According to DFT (PBEsol), a suspended (111)-oriented film, 1.13 nm in thickness, of Pt in Fm-3m, #225 (5-atomic-layer slab, ordered O adsorption on the top side at a coverage of 7.5 × 10¹⁴ atoms/cm²) has a relaxed interlayer spacing d_1,2 (layers numbered from the top) of 2.288 Å, a relaxed interlayer spacing d_2,3 (layers numbered from the top) of 2.267 Å and a relaxed interlayer spacing d_3,4 (layers numbered from the top) of 2.253 Å.